Relaxed structures from a DFT study of these cases:
- S on Si's site with added H near the interface of SiO2 on Si0.75Ge0.25(001) strained to Si
- S on Si's site near the interface of SiO2 on Si0.75Ge0.25(001) strained to Si

They can include metastable forms and reference structures, such as a clean host or a free molecule. Learned potentials proposed many of the starting structures, and made any amorphous part.

A periodic cell (Ge20H6O69SSi112), relaxed in r2SCAN:
208
Lattice="10.8886 0 0 0 10.8886 0 0.5327 0.1803 30.2467" pbc="T T T"
O 2.84 8.165 0.132
O 8.353 2.679 0.223
Si 4.419 4.106 0.616
Si 1.68 7.076 0.58
Si 3.962 9.287 0.603
Si 1.308 1.241 0.685
Si 7.268 1.544 0.738
Si 7.496 7.333 0.723
Si 9.164 9.074 0.716
Si 9.473 3.746 0.803
Si 2.835 5.391 1.83
Si 8.363 5.484 1.942
Si 0.119 8.177 1.943
Si 5.619 8.155 1.888
Si 2.854 10.89 1.945
Si 5.704 2.748 2.025
Si 0.081 2.583 2.141
Si 8.309 10.816 2.062
Si 4.254 6.739 3.22
Si 4.245 1.365 3.292
Si 1.528 4.035 3.289
Si 1.505 9.515 3.318
Si 7.042 4.106 3.37
Si 9.741 6.762 3.351
Si 6.88 9.493 3.363
Si 9.648 1.243 3.472
Si 2.93 8.136 4.61
Si 2.895 2.714 4.672
Ge 0.187 5.373 4.741
Ge 5.577 5.403 4.707
Si 8.325 8.134 4.673
Ge 5.532 10.843 4.738
Si 8.344 2.698 4.753
Ge 0.154 10.793 4.798
Ge 6.971 1.302 6.125
Ge 1.547 1.351 6.126
Si 4.233 4.016 6.096
Si 9.695 4.015 6.142
Ge 1.637 6.782 6.083
Ge 6.967 6.8 6.123
Si 9.657 9.425 6.129
Si 4.177 9.466 6.127
Si 0.229 8.143 7.428
Si 5.546 2.629 7.454
Si 0.154 2.68 7.528
Si 2.968 5.396 7.513
Si 8.335 5.382 7.479
Si 5.559 8.151 7.516
Si 2.865 10.835 7.532
Si 8.323 10.774 7.517
Si 6.932 3.95 8.748
Si 9.786 6.782 8.724
Si 1.61 4.003 8.825
Si 4.216 1.311 8.888
Si 9.669 1.272 8.852
Si 4.268 6.784 8.943
Si 6.946 9.434 8.91
Si 1.518 9.468 8.901
Si 8.277 2.636 10.147
Ge 0.215 5.382 10.119
Si 8.424 8.046 10.14
Ge 5.674 5.312 10.235
Si 2.917 2.711 10.281
Si 2.857 8.138 10.324
Ge 5.551 10.828 10.301
Ge 11.01 10.828 10.301
Ge 7.803 6.003 11.236
Si 9.522 4.174 11.373
Si 9.526 9.483 11.635
Ge 1.464 1.436 11.7
Ge 6.854 1.459 11.694
Si 4.206 4.112 11.705
Ge 1.428 6.748 11.719
Si 4.201 9.474 11.741
Si 10.893 2.911 12.999
Si 10.83 8.144 13.017
Si 8.162 10.871 12.995
Si 2.872 5.455 13.124
Si 5.502 2.859 13.182
Si 2.816 10.896 13.161
Si 5.519 8.175 13.287
Si 7.212 6.468 13.377
Si 9.514 1.431 14.216
S 9.139 7.074 14.384
Si 1.32 9.433 14.388
Si 1.461 4.144 14.461
Si 6.813 4.368 14.545
Si 6.758 9.705 14.513
Si 4.111 1.51 14.595
Si 4.071 6.938 14.57
Si 10.822 10.88 15.538
Si 8.335 2.857 15.674
Ge 11.103 5.565 15.879
Si 2.634 8.201 15.89
Si 8.122 8.429 15.871
Ge 5.492 0.188 15.995
Si 2.939 3.058 15.972
Ge 5.578 5.791 16.04
O 1.034 0.96 16.266
Si 10.088 3.732 16.981
Si 7.286 1.306 17.149
Si 9.423 9.876 17.113
Si 3.881 9.708 17.155
Si 4.093 4.611 17.283
Si 1.775 6.527 17.324
Si 0.744 2.049 17.443
O 2.263 2.649 17.474
Ge 6.869 7.259 17.535
O 8.358 0.144 17.616
H 2.985 10.625 17.914
O 3.005 5.634 17.96
H 9.6 4.043 18.342
O 9.997 9.07 18.423
O 6.863 2.084 18.514
O 4.929 3.876 18.466
O 1.062 7.245 18.601
O 11.152 1.209 18.747
Si 5.293 8.664 18.653
Si 6.304 3.44 19.183
O 7.465 4.576 19.158
O 9.509 6.53 19.208
Si 10.571 7.765 19.224
Si 7.944 6.117 19.407
O 5.901 9.95 19.492
O 4.764 7.609 19.804
Si 10.906 1.301 20.34
O 9.322 1.276 20.736
O 5.895 3.134 20.701
O 10.922 8.235 20.729
O 0.696 2.678 20.812
O 7.697 6.391 21
Si 5.621 10.489 21
O 0.679 10.857 21
O 4.61 0.854 21.085
O 3.275 3.07 21.252
Si 4.558 7.74 21.412
Si 4.71 2.411 21.525
O 1.579 5.046 21.587
O 7.023 10.995 21.59
Si 1.773 3.427 21.747
O 3.024 7.353 21.743
Si 10.896 9.542 21.675
O 4.945 9.263 21.829
Si 8.57 0.387 21.875
O 9.334 9.854 21.977
O 5.492 6.726 22.249
Si 6.991 6.162 22.444
Si 2.305 6.139 22.533
O 6.98 4.603 22.911
O 0.787 9.245 23.049
O 5.176 2.595 23.068
O 1.464 2.895 23.24
O 8.675 1.15 23.286
O 3.436 5.302 23.337
O 1.297 6.739 23.635
O 7.701 7.021 23.617
Si 6.182 3.571 23.887
H 1.925 3.279 23.994
Si 0.661 8.112 24.192
O 10.014 7.813 24.506
Si 8.044 1.278 24.759
O 7.15 2.631 24.78
O 5.319 4.473 24.916
Si 3.873 5.176 24.876
Si 8.585 7.263 24.948
O 7.167 10.833 25.117
O 2.725 4.213 25.509
O 1.387 8.618 25.525
O 3.956 6.626 25.571
O 8.74 5.85 25.744
O 9.281 1.451 25.785
O 7.951 8.401 25.916
O 5.43 8.843 25.919
Si 6.868 9.586 26.125
H 2.82 10.638 26.059
O 0.744 2.688 26.372
Si 4.525 7.697 26.647
Si 2.152 9.478 26.658
Si 2.018 3.578 26.814
Si 10.144 2.253 26.882
O 9.363 3.64 27.217
Si 8.967 5.216 27.217
O 3.265 8.472 27.311
O 3.102 2.638 27.553
O 5.273 4.167 27.637
O 6.913 10.212 27.622
O 5.389 6.851 27.737
O 1.612 4.809 27.768
O 1.088 10.001 27.759
O 10.167 6.057 27.94
O 5.351 1.459 27.957
O 7.587 5.375 28.033
O 10.346 1.219 28.122
Si 4.552 2.835 28.233
Si 6.007 5.461 28.307
Si 6.144 0.248 28.699
Si 0.579 5.54 28.766
Si 11.012 10.78 28.793
O 9.912 9.738 29.383
O 1.393 6.73 29.495
H 7.766 7.27 29.534
O 5.106 10.196 29.514
O 7.22 0.944 29.674
O 4.41 3.126 29.822
O 10.939 4.438 29.815
H 2.365 2.339 29.92
O 5.761 5.375 29.916
O 0.944 0.316 30.117

A periodic cell (Ge20H6O69SSi112, charge +1, net moment 1 μB), relaxed in r2SCAN:
208
Lattice="10.8886 0 0 0 10.8886 0 0.5327 0.1803 30.2467" pbc="T T T"
O 8.315 2.722 0.243
O 2.8 8.209 0.151
Si 4.386 4.122 0.624
Si 1.641 7.112 0.582
Si 3.926 9.329 0.617
Si 1.268 1.291 0.699
Si 7.238 1.576 0.749
Si 7.435 7.391 0.748
Si 9.128 9.114 0.734
Si 9.431 3.794 0.824
Si 2.795 5.426 1.835
Si 5.565 8.215 1.935
Si 2.816 0.054 1.958
Si 5.668 2.781 2.042
Si 8.305 5.539 1.955
Si 0.079 8.215 1.955
Si 8.277 10.862 2.084
Si 10.922 2.621 2.168
Si 4.184 6.788 3.247
Si 4.198 1.421 3.315
Si 1.482 4.087 3.309
Si 1.453 9.569 3.328
Si 6.982 4.167 3.384
Si 9.677 6.825 3.367
Si 6.833 9.568 3.397
Si 9.595 1.293 3.507
Si 2.85 8.187 4.639
Si 2.857 2.777 4.702
Ge 0.117 5.428 4.746
Ge 5.513 5.46 4.73
Si 8.273 8.209 4.704
Ge 5.488 0.038 4.778
Si 8.293 2.773 4.767
Ge 0.106 10.836 4.827
Ge 1.498 1.411 6.139
Si 4.172 4.097 6.148
Ge 1.511 6.851 6.115
Ge 6.913 6.86 6.136
Si 4.128 9.519 6.127
Ge 6.907 1.431 6.163
Si 9.64 4.079 6.167
Si 9.585 9.504 6.183
Si 10.995 2.746 7.544
Si 5.526 2.773 7.543
Si 8.275 5.449 7.507
Si 2.842 5.464 7.527
Si 5.507 8.213 7.52
Si 10.98 8.174 7.515
Si 2.823 10.891 7.524
Si 8.268 10.918 7.54
Si 4.163 1.397 8.867
Si 9.611 1.413 8.914
Si 1.502 4.076 8.885
Si 6.922 4.109 8.892
Si 9.626 6.81 8.861
Si 4.157 6.854 8.906
Si 1.447 9.534 8.876
Si 6.882 9.561 8.875
Ge 10.982 5.416 10.242
Si 8.262 8.184 10.187
Si 2.865 2.75 10.278
Si 8.271 2.791 10.304
Ge 5.521 5.448 10.272
Si 2.8 8.224 10.285
Ge 5.5 10.928 10.268
Ge 10.978 10.899 10.276
Si 9.537 9.53 11.598
Ge 1.506 1.389 11.689
Ge 6.864 1.447 11.696
Si 4.192 4.087 11.708
Si 9.665 4.105 11.718
Ge 1.47 6.773 11.686
Ge 6.91 6.876 11.652
Si 4.127 9.588 11.677
Si 10.888 8.177 12.931
Si 8.256 5.477 13.033
Si 5.502 8.25 12.992
Si 8.201 10.867 12.983
Si 11.028 2.74 13.072
Si 2.882 5.435 13.1
Si 2.828 10.909 13.144
Si 5.538 2.814 13.17
Si 9.605 1.297 14.265
S 9.492 6.96 14.327
Si 1.399 9.386 14.342
Si 4.257 6.88 14.388
Si 6.824 9.573 14.387
Si 1.555 4.043 14.452
Si 7.013 4.152 14.544
Si 4.178 1.434 14.58
Si 10.912 10.754 15.579
Si 8.401 2.641 15.75
Si 2.787 8.113 15.737
Si 8.202 8.287 15.748
Ge 5.779 5.74 15.851
Ge 5.562 10.924 15.927
Si 3.038 2.974 15.984
Ge 0.317 5.254 16.032
O 1.125 0.853 16.282
Si 10.101 3.498 17.115
Si 4.257 4.583 17.124
Si 3.954 9.588 17.097
Si 9.474 9.73 17.082
Si 7.314 1.124 17.174
Si 1.891 6.529 17.237
Si 0.868 1.909 17.491
O 2.361 2.565 17.477
Ge 6.987 7.154 17.491
O 8.37 10.828 17.621
O 3.159 5.631 17.763
H 3.039 10.491 17.848
O 5.093 3.896 18.329
O 10.025 8.895 18.371
O 6.884 1.958 18.506
H 9.677 3.824 18.487
O 1.179 7.205 18.53
Si 5.368 8.557 18.602
O 0.414 1.061 18.789
Si 6.384 3.366 19.134
O 7.591 4.459 19.138
O 9.643 6.382 19.202
Si 10.671 7.65 19.205
Si 8.063 6.001 19.397
O 5.944 9.865 19.423
O 4.809 7.516 19.743
Si 10.984 1.199 20.374
O 5.899 3.111 20.633
O 9.387 1.159 20.706
O 11.026 8.155 20.692
O 0.729 2.6 20.831
Si 5.666 10.414 20.936
O 4.681 0.799 21.009
O 7.775 6.315 20.97
O 0.753 10.769 21.055
O 3.303 2.988 21.223
Si 4.59 7.664 21.355
Si 4.75 2.35 21.479
O 7.078 10.887 21.528
O 1.62 4.972 21.597
O 3.062 7.268 21.698
O 4.962 9.196 21.748
Si 10.955 9.438 21.679
Si 8.621 0.27 21.845
Si 1.816 3.353 21.759
O 9.38 9.732 21.93
O 5.543 6.664 22.176
Si 7.036 6.107 22.413
Si 2.357 6.07 22.534
O 7.011 4.551 22.876
O 5.232 2.53 23.013
O 0.81 9.137 23.066
O 8.719 1.031 23.255
O 1.531 2.818 23.252
O 3.501 5.245 23.327
O 7.709 6.979 23.597
O 1.365 6.666 23.652
Si 6.22 3.512 23.852
H 1.963 3.225 24.011
Si 0.678 8.013 24.218
O 10.032 7.685 24.494
Si 8.096 1.224 24.728
O 7.211 2.579 24.718
O 5.35 4.385 24.901
Si 3.925 5.133 24.875
Si 8.578 7.21 24.945
O 7.203 10.804 25.124
O 2.748 4.22 25.528
O 4.037 6.592 25.547
O 1.355 8.539 25.567
O 9.337 1.431 25.741
O 8.676 5.802 25.754
O 7.974 8.379 25.899
O 5.452 8.833 25.925
H 2.786 10.578 26.042
Si 6.893 9.566 26.135
O 0.755 2.711 26.369
Si 4.555 7.674 26.639
Si 2.141 9.421 26.672
Si 2.03 3.586 26.831
Si 10.161 2.241 26.863
O 9.35 3.606 27.216
Si 8.954 5.183 27.226
O 3.278 8.423 27.299
O 3.106 2.633 27.565
O 6.921 10.201 27.634
O 5.279 4.166 27.651
O 5.42 6.845 27.74
O 1.625 4.802 27.807
O 1.101 9.956 27.795
O 10.172 6.037 27.905
O 5.359 1.46 27.964
O 10.366 1.201 28.096
O 7.603 5.349 28.09
Si 4.556 2.833 28.243
Si 6.016 5.455 28.328
Si 6.148 0.247 28.705
Si 0.57 5.551 28.77
Si 11.022 10.775 28.797
O 9.901 9.763 29.405
O 1.364 6.761 29.495
O 5.101 10.208 29.528
H 7.68 7.34 29.561
O 7.213 0.952 29.691
O 4.402 3.128 29.833
O 10.908 4.484 29.845
O 5.737 5.388 29.933
H 2.318 2.418 29.956
O 0.946 0.346 30.116

A periodic cell (Ge20H6O69SSi112, charge +1, net moment 1 μB), relaxed in r2SCAN:
208
Lattice="10.8886 0 0 0 10.8886 0 0.5327 0.1803 30.2467" pbc="T T T"
O 2.848 8.166 0.13
O 8.362 2.681 0.221
Si 4.424 4.107 0.611
Si 1.686 7.079 0.571
Si 3.969 9.288 0.598
Si 1.312 1.244 0.682
Si 7.277 1.546 0.73
Si 7.502 7.333 0.719
Si 9.17 9.074 0.71
Si 9.483 3.749 0.797
Si 2.841 5.394 1.824
Si 8.371 5.486 1.936
Si 0.126 8.18 1.936
Si 5.627 8.158 1.884
Si 2.861 10.893 1.938
Si 5.713 2.751 2.018
Si 0.09 2.589 2.138
Si 8.318 10.819 2.056
Si 4.261 6.741 3.213
Si 4.254 1.368 3.284
Si 1.537 4.04 3.284
Si 9.75 6.765 3.344
Si 1.513 9.517 3.31
Si 7.051 4.108 3.363
Si 6.889 9.497 3.357
Si 9.656 1.246 3.465
Si 2.938 8.139 4.601
Si 2.905 2.718 4.663
Si 8.354 2.701 4.746
Ge 0.195 5.377 4.736
Ge 5.586 5.405 4.697
Si 8.335 8.138 4.664
Ge 5.54 10.848 4.732
Ge 0.164 10.795 4.789
Ge 6.98 1.307 6.119
Ge 1.556 1.354 6.115
Si 4.244 4.017 6.088
Si 9.703 4.019 6.135
Ge 1.649 6.783 6.075
Ge 6.976 6.803 6.112
Si 9.669 9.426 6.12
Si 4.185 9.469 6.117
Si 0.241 8.144 7.419
Si 5.556 2.635 7.451
Si 0.165 2.683 7.517
Si 2.983 5.397 7.505
Si 8.341 5.388 7.471
Si 5.567 8.154 7.505
Si 2.874 10.84 7.52
Si 8.332 10.774 7.505
Si 6.939 3.961 8.747
Si 9.794 6.786 8.714
Si 9.676 1.273 8.834
Si 1.623 4.005 8.813
Si 4.225 1.312 8.878
Si 4.285 6.784 8.937
Si 6.954 9.435 8.899
Si 1.533 9.469 8.89
Si 8.285 2.635 10.132
Ge 0.228 5.385 10.103
Si 8.427 8.043 10.132
Ge 5.685 5.319 10.249
Si 2.926 2.711 10.27
Si 2.881 8.146 10.314
Ge 5.564 10.832 10.292
Ge 11.017 10.827 10.279
Ge 7.831 5.999 11.248
Si 9.54 4.167 11.35
Si 9.518 9.499 11.613
Ge 1.476 1.418 11.678
Ge 6.861 1.468 11.685
Si 4.207 4.112 11.7
Ge 1.437 6.759 11.696
Si 4.242 9.458 11.74
Si 10.882 2.881 12.968
Si 10.838 8.172 12.979
Si 8.158 10.877 12.99
Si 2.873 5.469 13.11
Si 2.833 10.891 13.148
Si 5.507 2.866 13.178
Si 5.574 8.156 13.305
Si 7.293 6.43 13.41
Si 9.51 1.423 14.218
Si 1.452 4.119 14.401
S 9.21 7.115 14.434
Si 1.307 9.457 14.371
Si 6.763 9.724 14.524
Si 4.103 1.517 14.582
Si 6.808 4.365 14.575
Si 4.095 6.924 14.561
Si 10.812 10.886 15.559
Si 8.302 2.829 15.667
Si 2.654 8.23 15.838
Si 8.122 8.463 15.908
Ge 5.466 0.19 15.999
Si 2.928 3.069 15.975
Ge 11.12 5.398 15.953
Ge 5.578 5.797 16.065
O 1.033 0.976 16.264
Si 10.007 3.645 17.052
Si 7.238 1.319 17.158
Si 3.862 9.715 17.162
Si 9.403 9.918 17.159
Si 4.058 4.641 17.288
Si 1.743 6.629 17.288
Si 0.75 2.025 17.476
O 2.248 2.669 17.477
O 8.331 0.185 17.639
Ge 6.864 7.277 17.551
O 2.919 5.66 17.89
H 2.942 10.624 17.9
H 9.539 4.004 18.404
O 6.789 2.133 18.485
O 4.86 3.941 18.512
O 9.942 9.112 18.479
O 1.018 7.329 18.55
Si 5.271 8.671 18.662
O 11.176 1.167 18.765
Si 6.248 3.477 19.198
O 7.42 4.604 19.157
O 9.5 6.541 19.195
Si 10.537 7.797 19.249
Si 7.932 6.132 19.43
O 5.875 9.958 19.49
O 4.735 7.605 19.792
Si 10.916 1.276 20.365
O 9.328 1.244 20.733
O 5.871 3.139 20.711
O 10.921 8.228 20.75
O 0.694 2.666 20.81
O 7.716 6.399 21.02
Si 5.618 10.478 21.015
O 0.695 10.84 21.027
O 4.616 0.847 21.108
O 3.263 3.048 21.276
Si 4.542 7.723 21.409
Si 4.702 2.403 21.553
O 1.572 5.033 21.594
O 7.035 10.957 21.583
O 3.01 7.336 21.738
Si 10.911 9.531 21.714
Si 1.76 3.415 21.765
O 4.94 9.243 21.825
Si 8.574 0.371 21.89
O 9.351 9.848 22.016
O 5.483 6.697 22.215
Si 2.303 6.121 22.545
Si 6.982 6.154 22.457
O 6.984 4.593 22.909
O 5.184 2.588 23.087
O 0.814 9.221 23.074
O 8.662 1.164 23.281
O 1.434 2.884 23.251
O 3.444 5.288 23.333
O 7.656 7.022 23.639
O 1.306 6.717 23.656
Si 6.191 3.569 23.902
H 1.892 3.259 24.012
Si 0.653 8.083 24.212
O 9.995 7.786 24.456
Si 8.049 1.28 24.765
O 7.159 2.635 24.796
O 5.329 4.482 24.92
Si 3.877 5.174 24.878
Si 8.575 7.257 24.95
O 7.174 10.832 25.113
O 2.732 4.205 25.507
O 3.956 6.629 25.561
O 1.335 8.576 25.571
O 8.737 5.846 25.744
O 9.294 1.446 25.78
O 7.97 8.407 25.922
O 5.444 8.838 25.911
H 2.789 10.607 26.004
Si 6.877 9.585 26.124
O 0.749 2.689 26.37
Si 4.531 7.697 26.639
Si 2.142 9.464 26.656
Si 2.023 3.576 26.815
Si 10.15 2.252 26.881
O 9.366 3.636 27.216
Si 8.968 5.212 27.217
O 3.274 8.475 27.302
O 3.103 2.637 27.558
O 5.274 4.166 27.637
O 6.92 10.213 27.62
O 5.391 6.848 27.731
O 1.619 4.813 27.762
O 1.112 10.014 27.776
O 10.169 6.055 27.939
O 5.356 1.459 27.955
O 7.59 5.372 28.036
O 10.351 1.22 28.123
Si 4.556 2.834 28.232
Si 6.009 5.461 28.303
Si 6.151 0.25 28.695
Si 0.585 5.543 28.759
Si 11.018 10.784 28.797
O 9.918 9.735 29.379
O 1.398 6.734 29.489
H 7.77 7.269 29.531
O 5.116 10.197 29.514
O 7.228 0.945 29.671
O 4.416 3.123 29.824
O 10.953 4.441 29.815
H 2.368 2.334 29.91
O 5.762 5.379 29.914
O 0.93 0.321 30.134

A periodic cell (Ge20H6O69SSi112, charge +2), relaxed in r2SCAN:
208
Lattice="10.8886 0 0 0 10.8886 0 0.5327 0.1803 30.2467" pbc="T T T"
O 2.818 8.196 0.16
O 8.331 2.71 0.252
Si 4.404 4.112 0.623
Si 1.659 7.1 0.587
Si 3.94 9.318 0.622
Si 1.283 1.275 0.701
Si 9.143 9.099 0.738
Si 7.253 1.564 0.752
Si 9.449 3.779 0.83
Si 7.454 7.373 0.751
Si 2.815 5.412 1.837
Si 5.584 8.199 1.934
Si 2.83 0.039 1.964
Si 5.684 2.767 2.044
Si 8.324 5.523 1.962
Si 0.096 8.2 1.96
Si 8.293 10.846 2.085
Si 0.053 2.606 2.172
Si 4.205 6.772 3.246
Si 4.217 1.403 3.316
Si 1.505 4.069 3.309
Si 1.471 9.552 3.332
Si 7.001 4.148 3.386
Si 9.701 6.805 3.372
Si 6.853 9.549 3.397
Si 9.615 1.274 3.506
Si 2.873 8.17 4.638
Si 2.878 2.76 4.701
Ge 5.532 5.443 4.73
Si 8.296 8.189 4.702
Si 8.314 2.753 4.765
Ge 0.143 5.404 4.751
Ge 0.124 10.817 4.828
Ge 5.509 10.907 4.778
Ge 1.518 1.392 6.136
Si 4.193 4.077 6.146
Ge 1.541 6.831 6.115
Ge 6.938 6.838 6.132
Si 4.152 9.498 6.127
Ge 6.931 1.409 6.161
Si 9.664 4.051 6.168
Si 9.608 9.481 6.182
Si 5.548 2.752 7.537
Si 2.872 5.444 7.531
Si 8.3 5.425 7.5
Si 5.536 8.192 7.517
Si 11.005 8.151 7.51
Si 2.843 10.872 7.517
Si 8.29 10.891 7.538
Si 11.016 2.716 7.551
Si 4.182 1.378 8.858
Si 9.634 1.368 8.923
Si 1.519 4.06 8.879
Si 6.953 4.08 8.883
Si 4.202 6.828 8.911
Si 9.65 6.788 8.854
Si 1.475 9.507 8.869
Si 6.907 9.538 8.877
Ge 10.998 5.399 10.239
Si 8.292 8.158 10.184
Si 2.885 2.735 10.26
Si 8.288 2.752 10.294
Ge 5.576 5.42 10.281
Si 2.84 8.208 10.27
Ge 11.006 10.845 10.291
Ge 5.518 10.909 10.258
Si 9.554 9.475 11.63
Ge 1.531 1.366 11.667
Ge 6.877 1.419 11.693
Si 4.218 4.064 11.688
Si 9.682 4.069 11.7
Ge 1.508 6.757 11.664
Ge 6.968 6.86 11.678
Si 4.155 9.569 11.674
Si 11.032 2.697 13.042
Si 10.963 8.144 12.956
Si 5.532 8.23 12.99
Si 8.211 10.835 12.979
Si 2.923 5.431 13.067
Si 8.285 5.408 13.054
Si 2.851 10.904 13.124
Si 5.539 2.789 13.158
Si 9.595 1.284 14.251
Si 1.569 4.031 14.371
Si 4.27 6.877 14.38
Si 1.41 9.428 14.351
Si 6.866 9.527 14.393
Si 6.971 4.142 14.546
S 9.632 6.822 14.477
Si 4.183 1.413 14.569
Si 10.898 10.777 15.597
Si 8.362 2.632 15.71
Si 2.832 8.174 15.706
Si 8.229 8.258 15.833
Ge 0.287 5.323 15.873
Ge 5.766 5.752 15.868
Ge 5.587 10.908 15.914
Si 3.028 2.971 15.971
O 1.066 0.939 16.279
Si 10.03 3.603 17.017
Si 4.212 4.599 17.109
Si 3.971 9.621 17.112
Si 9.47 9.768 17.126
Si 7.29 1.148 17.173
Si 1.849 6.642 17.16
Si 0.812 2.012 17.471
O 2.316 2.635 17.468
Ge 6.96 7.156 17.53
O 3.008 5.599 17.643
O 8.354 10.866 17.632
H 3.034 10.546 17.808
O 5.023 3.975 18.364
H 9.62 4.019 18.364
O 9.996 8.952 18.43
O 6.808 2.01 18.461
O 1.109 7.237 18.46
Si 5.354 8.583 18.638
O 11.163 1.196 18.75
Si 6.322 3.403 19.141
O 7.55 4.475 19.148
O 9.607 6.411 19.199
Si 10.637 7.675 19.22
Si 8.033 6.011 19.43
O 5.939 9.883 19.451
O 4.788 7.527 19.752
Si 10.922 1.249 20.364
O 5.854 3.113 20.632
O 9.336 1.203 20.728
O 11.042 8.152 20.695
O 0.699 2.628 20.832
O 4.647 0.803 21.018
O 7.766 6.321 20.996
Si 5.645 10.428 20.97
O 0.71 10.789 20.964
O 3.267 2.994 21.236
Si 4.573 7.667 21.375
Si 4.712 2.354 21.494
O 1.591 4.989 21.609
Si 10.943 9.467 21.65
O 7.048 10.912 21.565
O 3.045 7.272 21.695
Si 1.784 3.371 21.776
O 4.944 9.199 21.764
Si 8.598 0.283 21.864
O 9.361 9.743 21.878
O 5.53 6.665 22.184
Si 7.02 6.105 22.442
Si 2.33 6.088 22.546
O 6.992 4.545 22.88
O 5.209 2.53 23.02
O 0.8 9.195 23.039
O 8.731 1.005 23.287
O 1.49 2.828 23.261
O 3.471 5.26 23.338
O 1.339 6.715 23.643
O 7.697 6.976 23.617
Si 6.203 3.506 23.861
H 1.919 3.222 24.029
Si 0.664 8.073 24.2
O 10.013 7.756 24.468
O 7.198 2.569 24.714
Si 8.086 1.215 24.752
O 5.332 4.386 24.901
Si 3.905 5.131 24.885
Si 8.587 7.226 24.952
O 7.188 10.797 25.137
O 2.733 4.207 25.527
O 1.353 8.601 25.54
O 4.021 6.587 25.56
O 8.733 5.817 25.749
O 9.316 1.431 25.772
O 7.964 8.371 25.919
O 5.441 8.827 25.937
Si 6.882 9.558 26.149
H 2.809 10.606 26.068
O 0.751 2.694 26.383
Si 4.537 7.672 26.651
Si 2.143 9.447 26.671
Si 2.026 3.574 26.838
Si 10.154 2.242 26.884
O 9.355 3.616 27.229
Si 8.967 5.194 27.228
O 3.256 8.425 27.298
O 3.11 2.628 27.57
O 6.921 10.192 27.647
O 5.281 4.164 27.652
O 1.625 4.795 27.808
O 5.396 6.844 27.759
O 1.096 9.973 27.792
O 10.174 6.041 27.934
O 5.367 1.457 27.968
O 10.355 1.208 28.124
O 7.598 5.371 28.062
Si 4.561 2.829 28.244
Si 6.015 5.457 28.325
Si 6.152 0.245 28.711
Si 0.579 5.545 28.779
Si 11.02 10.777 28.805
O 9.908 9.752 29.411
O 1.381 6.75 29.504
O 5.104 10.209 29.538
H 7.703 7.315 29.566
O 7.221 0.945 29.697
O 4.412 3.121 29.837
O 10.928 4.472 29.857
O 5.759 5.376 29.936
H 2.335 2.398 29.956
O 0.947 0.333 30.129
